crystal & theory & remark & distance to the closest Mo atom at the foot of the step [Å] & q$_{Bader}$ at the step foot [e] & magnitude of the Hirshfeld spin moment at the step's foot [μ_B] \\
\hline
a single Mo adatom at a close-packed step, with Sb in every second site of its edge, of Mo(110) & r²SCAN+rVV10 & the adatom is metastable, as it's lower once it enters or rearranges the surface; the slab's magnetism may be an artefact; the added element's arrangement is assumed & 2.36 & -0.04 & 0.01 \\